First-principles data

## L10 NiFe (P4/mmm)
PET-OMat-S (machine-learned potential) results
formation energy: -0.1 eV/atom